According to PBEsol+SOC, MgYPt4 [F-43m, No. 216] (in the MgYNi4 lattice) has an electronic density of states near the Fermi level (within about 0.2 eV) of 0.476 states/eV per atom.